Computed values

Task: estimate the r2SCAN result for a Zn atom (bonded to 3 O; to 4 O without the defect; 1.78 Å from the defect) at an O vacancy (charge 0; the missing O was bonded to 4 Zn; nearest metals Zn at 1.5 Å, Zn at 1.8 Å, Zn at 1.9 Å, Zn at 2.8 Å and Zn at 3.3 Å) in amorphous multicomponent oxide with In, Ga and Zn cations in a mole ratio of 1:1:4 (remark: not checked against measurements; a learned potential made the glass; with the core hole its sign may differ).
Answer: initial-state Zn 1s core-level binding energy shift relative to the Zn average in the defect-free film 0.84 eV and initial-state Zn 1s core-level binding energy shift relative to the same atom in the defect-free structure 1.02 eV